Formula; Symmetry; System; Theory; Remark; Result
La₂Mn₂O₃Te₂; I4/mmm, #139; -0.8% biaxial strain parallel to (100); MACE-MPA-0 (machine-learned potential); -; lowest optical phonon at the zone centre (negative if imaginary) 70.70 cm⁻¹
WHfMo₂S₈; P6̄m2, #187; -; GFN1-xTB (tight binding); "doubtful: it relaxed to a cell whose proportions differ from the given one's by over 8%; without LO-TO splitting"; highest zone-center phonon 417 cm-1